Computed values

Q: What does r2SCAN give for the 17 O atoms (those within 4 Å of the defect) at an O vacancy with one H 2.7 Å away (charge -1; as H on metal; the missing O was bonded to 1 In and 2 Ga; the metals nearest to the vacant site are Ga at 0.8 Å, In at 2.3 Å, Ga at 2.8 Å, Ga at 3.2 Å and Ga at 3.5 Å) in amorphous In-Ga oxide (In:Ga = 1:2) (remark: not checked against measurements; a learned potential made the glass; metals trap two of the electrons, and in HSE06 such forms are almost never as stable as charge +1; without the cell's charged background, about 0.2 eV higher per unit of positive charge)?
A: The initial-state ⟨E_B(defect) − E_B(no defect)⟩ for the O 1s level of the same atoms is -0.06 eV.

Task: estimate the TASK on r2SCAN geometries result for 3C-SiC (F-43m) with Be on 1.56% of the Si sites (7.6×10²⁰ cm⁻³) (periodic array of neutral dopants, at the undoped r2SCAN lattice, site symmetry 3m, no spin-orbit coupling) (remark: not checked against measurements; another form is close in energy, and other methods may prefer it; its carriers are neither clearly free nor bound).
Answer: change in energy on doping of the lowest minority-spin level arising from the splitting of the conduction band edge 0.048 eV, minority-spin spectral weight of the lowest CBM sublevel 33 %, energy shift on doping of the second-lowest component of the split conduction band minimum in the minority-spin channel 0.090 eV and minority-spin spectral weight carried by the second-lowest level arising from the splitting of the conduction band minimum (CBM) 66 %

Task: estimate the r2SCAN+rVV10//rev-vdW-DF2 result for CCHCHCO adsorbed on the Ir(100) surface (remark: the same calculation in rev-vdW-DF2 missed its lab check).
Answer: energy of formation from CH4(g), H2O(g) and H2(g) 4.23 eV

Q: What does RPBE//rev-vdW-DF2 give for the reaction Hf(N(CH3)2)2(Cp)* → Hf(N(CH3)2)(Cp)* + N(CH3)2* on Si-terminated HfSi(210) (axes b < c < a) (remark: this method puts whole depositions too far uphill)?
A: The Δ_rE for separately adsorbed species is 0.01 eV.

Q: What does transition-state theory on PBEsol with r2SCAN+rVV10's prefactor give for an isolated Ni adatom at a close-packed step edge of Ag(100) (remark: the same calculation in r2SCAN+rVV10 missed its lab check on barriers; the adatom is metastable, as it's lower once it enters or rearranges the surface; functionals disagree on its spin)?
A: The hop-over (roll-over) step-descent rate per path at 25 °C is 1.5e-08 s⁻¹, the hop-over (roll-over) step-descent rate per path at 100 °C is 0.00019 s⁻¹, the hop-over (roll-over) step-descent rate per path at 250 °C is 9.4 s⁻¹ and the hop-over (roll-over) step-descent rate per path at 400 °C is 3700 s⁻¹.

Q: What does ωB97M-V//ωB97X-D3(BJ) give for the gas-phase dissociative ionization e⁻ + Se(NH2)(NHtBu) → Se(NHtBu)⁺ + NH2 + 2 e⁻ (remark: not checked against measurements)?
A: The thermochemical threshold E_th(0 K) is 9.99 eV.

Task: estimate the RPBE result for Ag diffusion along the Σ3 (112)[1-10] symmetric tilt grain boundary in bcc Mo (remark: the same calculation in r2SCAN missed its lab check).
Answer: migration barrier of the Ag_Mo–V_Mo complex in the [1-10] direction 1.45 eV and migration barrier of the Ag_Mo–V_Mo complex in the [11-1] direction 1.30 eV

Q: What does r2SCAN give for the 28 In atoms in amorphous In-Ga-Zn oxide (In:Ga:Zn = 2:1:2) (defect-free, quenched sample 6) (remark: not checked against measurements; a learned potential made the glass)?
A: The mean In 1s core-level binding-energy shift in the initial-state approximation for the 4 sites bonded to 4 O, with respect to the mean of all In sites is 0.06 eV, the mean In 1s core-level binding-energy shift in the initial-state approximation for the 13 sites bonded to 5 O, with respect to the mean of all In sites is 0.08 eV and the mean In 1s core-level binding-energy shift in the initial-state approximation for the 11 sites bonded to 6 O, with respect to the mean of all In sites is -0.12 eV.

Task: estimate the r2SCAN with semicore states result for a Ga atom (bonded to 4 O at 1.86 to 1.92 Å) in Ga-Zn-O in the amorphous phase (Ga:Zn at. ratio 1:2) (pristine, quenched model 4) (remark: such values missed their lab check; a learned potential made the glass).
Answer: ⁷¹Ga quadrupole coupling C_Q (eQV_zz/h) 24.9 MHz

Q: What does rev-vdW-DF2//r2SCAN+rVV10 give for the reaction AlCH3(g) + H* → AlH(CH3)* (insertion in a surface bond) at a surface Al atom on H-precovered AlN(0001) (three out of four top-layer atoms carry H, 1.00 nm² simulation cell) (remark: not checked against measurements)?
A: The binding energy before reaction (negative if bound) is -2.95 eV and the energy of reaction, from isolated reactants to product is -2.60 eV.

Task: estimate the LC-ωPBE-D3(BJ)/SMD//B3LYP-D4 result for Ge–O bond cleavage by aqueous F⁻ in Ge(OH)F2-OSiH3 (a cluster model of SiGe oxide) (1 M etchant, 3 more waters treated explicitly, associative channel) (remark: this method missed its lab check; the change with temperature is unreliable).
Answer: log10 of the Eyring rate constant per bond (s⁻¹) at 80 °C and 1 M etchant 7.1

Task: estimate the r2SCAN+rVV10 result for the band of the bend of OH bonded to two Hf (mixed with the bend of SiH bonded to Hf and two O; the 2nd highest in wavenumber of 4 such; one mode per cell) at the reacting site after the step O-H* + SiH3(NSi2H6) → O-SiH3* + disilazane on hydroxylated (-111) surface of monoclinic HfO2 with 2.3 terminal OH/nm² and 2.3 bridging OH/nm² (simulation cell of 1.3 nm²) (remark: not checked against measurements; the product may have lower forms).
Answer: IR intensity per cell from the dynamic dipole normal to the surface 3.7 km/mol

Task: estimate the PBEsol on HSE06 geometries result for O-site F next to a vacant O site in zircon-type ZrSiO4 (charge 0, spin 1/2, about Cs symmetry, nucleus: O with 1 Si at 1.63 Å and 2 Zr at 2.14 to 2.29 Å, 5.11 Å from the atom with the most spin) (remark: this charge is never the stable one).
Answer: ¹⁷O isotropic hyperfine coupling constant -10.4 MHz, anisotropic ¹⁷O hyperfine coupling constant b (A∥ = a + 2b) -1.15 MHz, ¹⁷O quadrupole coupling constant -2.58 MHz and spin density integrated over the atom's Voronoi cell 0.009 electrons

Task: estimate the binary-encounter-Bethe (BEB) theory on G0W0 levels//ωB97X-D3(BJ) result for gaseous SiH3(dmp) (name: (3-dimethylaminopropyl)silane) (remark: not checked against measurements).
Answer: Maxwell-averaged electron ionisation rate coefficient ⟨σv⟩ at T_e = 2 eV 5.3e-16 m³/s, Maxwell-averaged electron ionisation rate coefficient ⟨σv⟩ at T_e = 3 eV 4.3e-15 m³/s, Maxwell-averaged electron ionisation rate coefficient ⟨σv⟩ at T_e = 5 eV 2.9e-14 m³/s and Maxwell-averaged electron ionisation rate coefficient ⟨σv⟩ at T_e = 10 eV 1.5e-13 m³/s

Q: What does r2SCAN+rVV10 give for the band of the O-H stretch of OH bonded to Si (one mode per cell) at the reacting site after the step O-HfI3* + NH3 → O-HfI2(NH2)* + HI (earlier: HfI4 binds at O-H and loses I as HI) on α-cristobalite SiO2(101) with 4.9 single silanols per nm² (1.6 nm² cell) (remark: the product may have lower forms)?
A: The average bond length for the stretching mode is 0.961 Å and the bond-parallel Cartesian force constant k_∥ between the two bonded atoms is 50.1 eV/Å².

Task: estimate the HSE06 on r2SCAN+rVV10 geometries result for Li and Si co-doped wurtzite GaN (8.33% and 16.7% of cation sites, respectively) (fully relaxed, one Ga36Si8Li4N48 SQS, uniform switching through the layered hexagonal (P6_3/mmc) structure) (remark: not checked against measurements).
Answer: energy barrier for polarization reversal 479.1 meV per formula unit

Q: What does TASK on r2SCAN geometries give for GaAlAs2 (P-4m2) with Si on 12.5% of the Ga sites (1.4×10²¹ cm⁻³) (ordered alloy, periodic array of neutral dopants, at the undoped r2SCAN lattice, no spin-orbit coupling) (remark: the same calculation in HSE06 missed its lab check; the sampled k-points may miss some valleys)?
A: The E_F − E_V is 2.434 eV, the electron Drude effective mass is 0.381 m_e and the ħω_p is 2.22 eV.

Task: estimate the harmonic transition-state theory on optB88-vdW//rev-vdW-DF2 result for the reaction AlCl3* → AlCl2* + Cl* on Al-terminated γ-TiAl(110) precovered with 8.8 CH3 per nm² (1.37 nm² cell) (remark: the same calculation in rev-vdW-DF2 missed its lab check on clean surfaces' barriers; the surface itself rearranges; the layer rearranges into a lower form than its reference; the layer has a lower arrangement that the search missed; counts from the reactant's rearranged layer; the search may have missed a lower arrangement of the layer; may include a further rebuilding of the surface; the layer is metastable; no saddle, and the path may rise further; may be too fast, as any rise to the separated fragments isn't counted).
Answer: log10(k_f/s⁻¹) at 200 °C 10.7, log10(k_f/s⁻¹) at 300 °C 10.9 and log10(k_f/s⁻¹) at 400 °C 11.1

Task: estimate the r2SCAN on r2SCAN+rVV10 geometries result for a C atom (bonded to 3 H and Si; one of 2 alike) of intact adsorbed SiMe2(NMe2)2 on bare Al(111) (coverage 0.91 per nm²).
Answer: Bader atomic charge q(C) in the electronic ground state -0.77 e

Q: What does ωB97M-V//ωB97X-D3(BJ) give for gas-phase silyl group transfer between RuCl4 and SiHCl3 producing Ru(SiCl3)Cl3 and HCl?
A: The Eckart tunneling correction factor for the highest transition state at 100 °C is 1.1, the Eckart tunneling correction factor for the highest transition state at 200 °C is 1.1, the Eckart tunneling correction factor for the highest transition state at 300 °C is 1 and the Eckart tunneling correction factor for the highest transition state at 400 °C is 1.

Task: estimate the r2SCAN result for an In atom (neighbours O at 2.05, 2.11, 2.18, 2.20, 2.26 and 2.58 Å; nearest metal Ga at 3.11 Å; 2.55 Å from the defect) at interstitial H (charge +1; as a hydroxyl; nearest metals In at 2.5 Å, In at 2.6 Å, Ga at 2.6 Å, In at 3.0 Å and In at 3.3 Å) in In-Ga-O in the amorphous phase (In:Ga at. ratio 2:1) (remark: such values missed their lab check, which had only other elements; a learned potential made the glass).
Answer: quadrupole coupling constant C_Q of ¹¹⁵In 126 MHz and EFG asymmetry parameter η 0.58

Task: estimate the LAK on r2SCAN geometries result for a Ga atom (with a share of the trapped electrons; neighbours O at 1.87, 1.89 and 1.94 Å; nearest metal Zn at 2.34 Å; 2.52 Å from the defect) at interstitial H (charge -1; as a hydroxyl; nearest metals Ga at 2.3 Å, Zn at 2.5 Å, Ga at 2.5 Å, Ga at 2.8 Å and Zn at 3.0 Å) in amorphous In-Ga-Zn oxide (In:Ga:Zn = 1:1:2) (remark: such values missed their lab check; a learned potential made the glass; metals trap two of the electrons, and in HSE06 such forms are almost never as stable as charge +1; includes a lasting rearrangement of the glass).
Answer: ⁷¹Ga quadrupole coupling C_Q (eQV_zz/h) -23.2 MHz and EFG asymmetry parameter η 0.61

Task: estimate the rev-vdW-DF2 result for AlH3(N(CH3)3) adsorbed on Al-terminated θ-CuAl2(001) precovered with 2.2 hfac per nm² (1.83 nm² cell, hfac: hexafluoroacetylacetonate) (remark: the surface itself rearranges; the layer rearranges into a lower form than its reference; the layer has a lower arrangement that the search missed; the search may have missed a lower arrangement of the layer).
Answer: minimum Al(ads)-Al(surf) bond distance 2.86 Å, shortest adsorbate-to-substrate Al–Cu bond distance 2.92 Å, shortest adsorbate-to-substrate H–Al bond distance 1.75 Å, Al-N bond length of the adsorbed species 2.08 Å, C-N bond length of the adsorbed species 1.49 Å and r_max(Al–H), adsorbate-internal bonds 1.75 Å

Q: What does PBEsol ΔSCF on r2SCAN+rVV10 geometries give for a C atom (in C8H23HfN4; bonded to 2 H and N, and to 3 W of the surface) of reacted Hf(NMe2)4 (split into C8H23HfN4 (on W) and H (on W)) on bare W(110) (coverage 0.88 per nm²) (remark: not checked against measurements; other products may be lower)?
A: The core-level C 1s binding-energy shift (relative to C bonded to 3 H and N in gaseous Hf(NMe2)4, a mean over 8 such atoms, after adding the adsorbate-free surface's work function) is -0.43 eV.

Task: estimate the r2SCAN+rVV10//rev-vdW-DF2 result for the reaction Rh(acac)(cod)* → Rh(CH3C(O)CHC(CH2)O)(cod)* + H* on Rh(211) precovered with 5.6 CH3 per nm² (1.78 nm² cell, acac: acetylacetonate, cod: 1,5-cyclooctadiene) (remark: the same calculation in rev-vdW-DF2 missed its lab check on clean surfaces' barriers; the clean surface was searched harder than the layer; the slab's lower magnetic state isn't used; it binds differently on the clean surface).
Answer: transition-state energy relative to that on the clean surface, both referenced to the gas phase 3.29 eV

Q: What does HSE06 give for a substitutional Be dopant next to a monovacancy in diamond (carbon) (spin-polarized, total moment 1 μB at charge state +1 and 0 μB at charge state 0) (remark: such barriers missed their lab check, and real ones can be far lower)?
A: The classical thermal barrier for hole capture from the 1D configuration-coordinate model, starting charge state 0 is 0.02 eV and the Marcus barrier for valence-band hole capture by the 0 charge state is 0.02 eV.

Task: estimate the DD-RSH-CAM result for O-site Si in wurtzite zinc oxide (remark: an unsure finite-size correction; the host's gap may be too wide).
Answer: trap level E_t − E_v (+6/+4) 1.58 eV and trap depth E_c − E_t (+6/+4) 2.37 eV

Q: What does HSE06 ΔSCF give for an N atom (bonded to 1 N at 1.65 Å, 2 Si at 1.75 to 1.86 Å and 1 Ga at 2.10 Å; 3.4 Å from the defect's centre; 1.3 Å into the amorphous Si3N4 from the interface at the metal face (0001) of Al0.25Ga0.75N) at an N dangling bond (backed by two Si and one Al) with Se in place of the N (charge +2; 1.4 Å into the amorphous Si3N4 from the interface at the metal face (0001) of Al0.25Ga0.75N) in a stack of Si3N4 on the polar faces of Al0.25Ga0.75N (remark: atoms' shifts narrowly missed their lab check; one small model of the interface; includes a wider rearrangement of the stack; its carriers may lie in a trap of the stack's own; a bond of the stack has broken; includes this model's interface dipole)?
A: The N 1s binding energy minus its average over interior sites of the Al0.25Ga0.75N without the defect is 2.66 eV.

Task: estimate the r2SCAN+rVV10 result for Al0.67Sc0.33N, layered hexagonal, buckling suppressed by constraint, Y dopant on 16.7% of cation sites (in-plane lattice fixed to that of wurtzite (0001) at +2% biaxial strain, one Al24Sc16Y8N48 special quasirandom structure).
Answer: effective coordination number of N 3.9 and mean bond length of nitrogen atoms 2.024 Å

Q: What does ωB97M-V//ωB97X-D3(BJ) give for the gas-phase dissociation SbCl3(OMe2)⁻ (in loosely held pieces) → SbCl2(OMe2)⁻ (as loosely held pieces) + Cl (remark: not checked against measurements; a ground state's spin is unsure)?
A: The dissociation energy at 0 K is 3.26 eV.

Q: What does PBEsol give for interstitial oxygen in the asymmetric Σ17 (1 -5 5)/(-7 -1 1) boundary with 61.9° misorientation in fluorite-structured CoSi2 (site at rank 11 of 77 in descending stability according to a machine-learned interatomic potential, solute atoms per area 0.99 nm⁻²) (remark: not checked against measurements; may depend on the cell's size)?
A: The impurity segregation energy measured from its most stable position in bulk CoSi2 (negative if trapped) is -0.35 eV.

Task: estimate the HSE06 result for Ta on Hf's site next to interstitial H in HfZrO4 (space group Pc) (polar orthorhombic phase, Hf and Zr in alternate (001) planes, charge +1, spin 1/2, about C1 symmetry, nucleus: Hf with 7 O at 2.08 to 2.21 Å and 1 H at 2.44 Å, 3.85 Å from the atom with the most spin) (remark: hardly checked against measurements for such a metal; this charge is never the stable one; the isotropic part lacks core polarization).
Answer: Hf-177 isotropic HFCC 3.77 MHz and axial part (A∥ − A_iso)/2 of the ¹⁷⁷Hf hyperfine tensor 0.39 MHz